According to HSE06, Fe4OF7 in Cmc21 has a calculated electronic band gap of 1.84 eV.
At the HSE06 level, CaMg2F6 in C2/m shows a calculated electronic band gap of 9.35 eV.